DFT results

[r²SCAN] monoclinic In1 O4 Pd2 (space group C2/c), tin-for-indium substitution, on 1 of 4 sublattice sites: substitution energy E_sub = -0.56 eV
[BEEF-vdW] tetragonal In3 Pt12 Ta1 (space group P4/mmm), germanium-for-indium substitution (site 1 of 2), on 1 of 6 sublattice sites (remark: doubtful: it includes the strain energy of another functional's geometry): substitution energy E_sub = 0.46 eV